Computed values

When triclinic Ni2Co2Te5 (space group P-1) is calculated with r²SCAN, the N(EF) including spin-orbit coupling is 0.56 per eV per atom.
We ran r²SCAN on Ni8RhIr2 (space group C2/m) and found that its N(EF) including spin-orbit coupling is 1.09 per eV per atom and its cohesive energy per atom with spin-orbit coupling (SOC) is 4.95 eV/atom.
We ran r²SCAN on LiNiPa2S5 (space group Cmc21) and found that its N(EF) including spin-orbit coupling is 0.61 per eV per atom.
We ran r²SCAN on tetragonal NiPt2Zn (space group P4/mmm) and found that its N(EF) including spin-orbit coupling is 0.54 per eV per atom and its cohesive energy per atom with spin-orbit coupling (SOC) is 4.43 eV/atom.
We ran r²SCAN on rhombohedral HgMn4PaS8 (space group R3m) and found that its N(EF) including spin-orbit coupling is 0.30 per eV per atom.
We ran r²SCAN on Mg2Pt5Ge (space group Pbam) and found that its N(EF) including spin-orbit coupling is 0.13 per eV per atom.
We ran r²SCAN on tetragonal Au2RhIn (space group I-4m2) and found that its N(EF) including spin-orbit coupling is 0.31 per eV per atom.
When orthorhombic Ti2NbIr (space group Ama2) is calculated with r²SCAN, the N(EF) including spin-orbit coupling is 0.76 per eV per atom and the cohesive energy per atom with spin-orbit coupling (SOC) is 6.12 eV/atom.
We ran r²SCAN on cubic MgTaNi4 (space group F-43m) and found that its N(EF) including spin-orbit coupling is 0.88 per eV per atom and its cohesive energy per atom with spin-orbit coupling (SOC) is 4.78 eV/atom.
We ran r²SCAN on orthorhombic NbSb (space group Cmcm) and found that its N(EF) including spin-orbit coupling is 0.44 per eV per atom.
When trigonal Cs3NaPb2F9 (space group P-3m1) is calculated with r²SCAN, the N(EF) including spin-orbit coupling is 0.23 per eV per atom.
When orthorhombic Sr2IrCuIn4 (space group Amm2) is calculated with r²SCAN, the N(EF) including spin-orbit coupling is 0.47 per eV per atom.
We ran r²SCAN on Gd5Sn4 (space group Pnma) and found that its N(EF) including spin-orbit coupling is 0.36 per eV per atom.
When hexagonal Hf3Zr3MnSn2 (space group P-62m) is calculated with r²SCAN, the N(EF) including spin-orbit coupling is 0.81 per eV per atom.
We ran r²SCAN on orthorhombic Pd5Te (space group Cmmm) and found that its N(EF) including spin-orbit coupling is 0.62 per eV per atom.
We ran r2SCAN+rVV10 on RbNpAu2Sb2 (space group P-3m1) and found that its N(EF) including spin-orbit coupling is 0.14 per eV per atom.
We ran r²SCAN on tetragonal Y3Pt2Au (space group P4/mmm) and found that its N(EF) including spin-orbit coupling is 0.58 per eV per atom.
When orthorhombic TiWSi (space group Pnma) is calculated with r²SCAN, the N(EF) including spin-orbit coupling is 0.41 per eV per atom and the cohesive energy per atom with spin-orbit coupling (SOC) is 6.20 eV/atom.
When tetragonal Pd3Pt12Ga (space group P4/mmm) is calculated with r²SCAN, the N(EF) including spin-orbit coupling is 1.38 per eV per atom.
We ran r²SCAN on monoclinic Ni6IrZn2 (space group C2/m) and found that its N(EF) including spin-orbit coupling is 0.90 per eV per atom and its cohesive energy per atom with spin-orbit coupling (SOC) is 4.12 eV/atom.
We ran r²SCAN on MgAu4Zn5 (space group C2/m) and found that its N(EF) including spin-orbit coupling is 0.24 per eV per atom.
When rhombohedral AuSn2As (space group R-3m) is calculated with r²SCAN, the N(EF) including spin-orbit coupling is 0.31 per eV per atom.
When orthorhombic AgZrSnS4 (space group Imma) is calculated with r²SCAN, the N(EF) including spin-orbit coupling is 0.31 per eV per atom.
When Zr9W4B (space group P63/mmc) is calculated with r²SCAN, the N(EF) including spin-orbit coupling is 0.69 per eV per atom and the cohesive energy per atom with spin-orbit coupling (SOC) is 6.32 eV/atom.